Calculations on a shorted metal-ferroelectric-metal structure of Pca2_1 Hf₀.₅Zr₀.₅O₂(111) with Ru(0001) as top and bottom electrodes (6 cation planes thick, ordered alloy, hcp Ru strained to fit the film, abrupt single-domain model, polarization counted from cubic fluorite, with Mg in place of all the outermost cations and 1 O removed for each outermost cation at its top interface, polarized away from the top interface, at the interface that the polarization points toward) with r2SCAN+rVV10 (remark: not checked against measurements) yield an area-normalised count of contacts from film oxygen to electrode ruthenium of 6.6 per nm², a shortest O(film)–Ru(electrode) distance of 2.04 Å, an avg. contact length, film O to electrode Ru of 2.09 Å, an area-normalised count of contacts from film zirconium to electrode ruthenium of 17.7 per nm², a shortest Zr(film)–Ru(electrode) distance of 3.00 Å and an avg. contact length, film Zr to electrode Ru of 3.43 Å.

With r2SCAN+rVV10, we obtain for a shorted capacitor of polar (Pca21) ZrO2 (111) between Ru(0001) electrodes (8 cation planes thick, hcp Ru strained to fit the film, abrupt single-domain model, polarization counted from cubic fluorite, at the interface that the polarization points away from) (remark: not checked against measurements) an area-normalised count of contacts from film oxygen to electrode ruthenium of 10.9 per nm², a shortest O(film)–Ru(electrode) distance of 1.98 Å, an avg. contact length, film O to electrode Ru of 2.17 Å, an area-normalised count of contacts from film zirconium to electrode ruthenium of 32.8 per nm², a shortest Zr(film)–Ru(electrode) distance of 2.95 Å and an avg. contact length, film Zr to electrode Ru of 3.44 Å.